Mg3Ir2RhIn3 (P-62m), neutral In-on-Ir antisite, 27-atom cell, from the pure elements; PET-OMat-S (machine-learned potential); E$_{form}$: 0.40 eV
GaAlS$_3$ (No. 155), neutral S vacancy (site 1 of 2), 70-atom cell, chemical potentials of the pure elements; DFT-PBEsol; E$_{form}$: 2.45 eV
Au2AgZn (P4/mmm), neutral Au-on-Zn antisite, 32-atom cell, from the pure elements; r²SCAN+SOC (remark: doubtful: it includes the strain energy of another functional's geometry); E$_{form}$: 0.64 eV
Ti2TaNi2Al5 (P4/mbm), neutral Ta-on-Ni antisite, 40-atom cell, from the pure elements; DFT-HSE06 (remark: doubtful: it includes the strain energy of another functional's geometry); E$_{form}$: 2.65 eV
BaPt$_2$Zn$_2$ (No. 139), neutral Pt interstitial, 25-atom cell, chemical potentials of the pure elements; PET-OMAD-S (machine-learned potential); E$_{form}$: 1.31 eV
HfTa5C5 (C2/m), neutral N interstitial, 33-atom cell, from the pure elements; PET-OMat-S (machine-learned potential); E$_{form}$: -1.54 eV
LaIr$_6$Sn$_4$ (No. 187), neutral Sn vacancy (6-fold site), 33-atom cell, chemical potentials of the pure elements; DFT-PBEsol; E$_{form}$: 3.39 eV
NbNiSn (F-43m), neutral Nb vacancy, 24-atom cell, from the pure elements; DFT-r2SCAN; E$_{form}$: -1.19 eV
Sc$_4$BiTe$_2$Se (No. 10), neutral Te vacancy (site 1 of 2), 32-atom cell, chemical potentials of the pure elements; r²SCAN+SOC (remark: doubtful: it includes the strain energy of another functional's geometry); E$_{form}$: 3.72 eV
CrGa2AlO6 (R3), neutral Al-on-Cr antisite, 40-atom cell, from the pure elements; DFT-r2SCAN (remark: doubtful); E$_{form}$: -2.22 eV
Rb$_2$TcF$_6$ (No. 164), neutral F interstitial, 27-atom cell, chemical potentials of the pure elements; r²SCAN+D3(BJ); E$_{form}$: -2.15 eV
Ca$_2$Pt$_3$AuGe$_4$ (No. 115), neutral interstitial B, 30-atom cell, chemical potentials of the pure elements; DFT-r2SCAN; E$_{form}$: 2.27 eV